At the PBE level, Mn substituting for Co (site 4 of 8) in TaNb2Co8Ni in Pmm2 (12.5% Mn) shows a DOS near E_F (about ±0.4 eV) of 1.016 states/eV per atom, a near-E_F spin polarization of -9.63 % and a largest atomic spin magnetic moment of 1.598 μ_B. According to r2SCAN, NiIr2RuSi8 in #65 has a DOS near E_F (about ±0.4 eV) of 0.324 states/eV per atom. At the RPBE level, ordered TiSTe0.25Se0.75 in #156 shows a DOS near E_F (about ±0.4 eV) of 0.318 states/eV per atom. At the r2SCAN level, Hf(Zr) (next to 5 C and 1 N) in Zr2CN in #123 (dopant: Hf, 16.7%) shows a DOS near E_F (about ±0.4 eV) of 0.239 states/eV per atom. According to LDA, Ga16Ni7Ti6 in #225 has a DOS near E_F (about ±0.4 eV) of 0.442 states/eV per atom. According to LDA, Sb(Te) in ordered SnSSe0.5Te0.5 in #156 (biaxially strained by -2% in the ordered crystal's own (0001) plane, 1 out of 4) has a DOS near E_F (about ±0.4 eV) of 0.284 states/eV per atom. At the LDA level, Mg6SnAs in Amm2 shows a DOS near E_F (about ±0.4 eV) of 0.358 states/eV per atom. According to WC, GaTl2La3Mg3 in #174 has a DOS near E_F (about ±0.4 eV) of 0.503 states/eV per atom. According to PBE, In8Ag3Ni in #89 has a DOS near E_F (about ±0.4 eV) of 0.416 states/eV per atom and a ΔE_mix vs. I4/mcm AgIn2 and I4/mcm NiIn2 of 16.17 meV/atom. At the PBE level, Zr(Hf) in delta-hafnium nitride (dopant: Zr, 6.25%) shows a DOS near E_F (about ±0.4 eV) of 0.302 states/eV per atom. According to GFN1-xTB (tight binding), v(Se)⁰ (site 1 of 4) in W3NbS4Se4 in #156 (calculated in a cell of 36 atoms) has a DOS near E_F (about ±0.4 eV) of 0.310 states/eV per atom. According to PBEsol, F(N) (site 3 of 5) in ordered Ta0.2Nb0.8N in #38 (dopant: F, 10%) has a DOS near E_F (about ±0.4 eV) of 0.187 states/eV per atom. At the revTPSS level, TiN (titanium nitride) shows a DOS near E_F (about ±0.4 eV) of 0.403 states/eV per atom. According to PBE, v(Pt)⁰ in Pt2Si3 in #194 (calculated in a cell of 30 atoms) has a DOS near E_F (about ±0.4 eV) of 0.263 states/eV per atom. According to PBEsol, Ni3CoSi8 in #47 has a DOS near E_F (about ±0.4 eV) of 0.204 states/eV per atom. According to LDA, Mo(Nb)⁰ in MoNbSe4 in #187 (calculated in a cell of 24 atoms) has a DOS near E_F (about ±0.4 eV) of 0.367 states/eV per atom. According to SCAN, Sb(Zn) in ZnCuSTe in #160 (dopant: Sb, 25%) has a DOS near E_F (about ±0.4 eV) of 0.397 states/eV per atom. At the revPBE level, v(N)⁰ in ZrHfCN in #160 (calculated in a cell of 28 atoms) shows a DOS near E_F (about ±0.4 eV) of 0.236 states/eV per atom. According to PBEsol, SiAl2 in #139 has a DOS near E_F (about ±0.4 eV) of 0.376 states/eV per atom. At the PBEsol level, N(i)⁰ in Nb3CrS6 in #182 (calculated in a cell of 40 atoms) shows a DOS near E_F (about ±0.4 eV) of 0.294 states/eV per atom, a near-E_F spin polarization of 38.02 %, a net μ_spin per cell of 11.05 μ_B and a largest atomic spin magnetic moment of 2.353 μ_B. According to GFN1-xTB (tight binding), a 2D sheet of SnNb3Se5S3 has a DOS near E_F (about ±0.4 eV) of 0.783 states/eV per atom. At the MS2 level, Ga(Sn) in SnO (tin monoxide) in #59 (biaxial ε_∥ = -1.6% on (100), 25% Ga) shows a DOS near E_F (about ±0.4 eV) of 0.176 states/eV per atom. At the AM05 level, rock-salt lanthanum monoxide in #225 shows a DOS near E_F (about ±0.4 eV) of 0.439 states/eV per atom. According to r2SCAN, Si(Sn)⁰ (next to 1 Si and 3 Sn) in ordered Sn0.375Si0.625 in #1 (calculated in a cell of 32 atoms) has a DOS near E_F (about ±0.4 eV) of 0.100 states/eV per atom. At the PBEsol level, Cd substituting for Al (14-fold site) in IrCu2Al3 in C2/m (1 in 12) shows a DOS near E_F (about ±0.4 eV) of 0.241 states/eV per atom. According to r2SCAN, Zn(Al) (site 3 of 3) in ZrAl3 (zirconium trialuminide) in #12 (sublattice concentration 1/24) has a DOS near E_F (about ±0.4 eV) of 0.242 states/eV per atom. At the optB88-vdW level, Al substituting for In (next to 1 As and 5 P) in In3P2As in I4/mmm (1 in 15) shows a DOS near E_F (about ±0.4 eV) of 0.473 states/eV per atom. According to LDA, Pt (platinum) has a DOS near E_F (about ±0.4 eV) of 1.563 states/eV per atom. At the PBE level, Nb2TaSr3O9 in #164 shows a DOS near E_F (about ±0.4 eV) of 0.227 states/eV per atom. According to LDA, TaS2 (tantalum disulfide) in #166 has a DOS near E_F (about ±0.4 eV) of 0.440 states/eV per atom. At the PBE level, MoVN2 in #156 shows a DOS near E_F (about ±0.4 eV) of 0.398 states/eV per atom. At the PBE level, a neutral Ir vacancy in CaIrO3 in Cmcm (30-atom cell) (remark: doubtful) shows a DOS near E_F (about ±0.4 eV) of 0.688 states/eV per atom, a net μ_spin per cell of 0.003 μ_B, a largest atomic spin magnetic moment of 0.000 μ_B and a near-E_F spin polarization of -8.16 %.